DFT results

crystal & symmetry & theory & London penetration depth without defects in r2SCAN, with any correction for spin-orbit coupling [nm] & coherence length without defects in r2SCAN, with any correction for spin-orbit coupling [nm] & product of λ and the phonons' mean square energy in r2SCAN, with any correction for spin-orbit coupling [meV²] & logarithmic mean energy of the phonons that couple [meV] \\
\hline
ZnMg3N & Pm-3m & DFT-r2SCAN & 50 & 1526 & 440 & 26.2 \\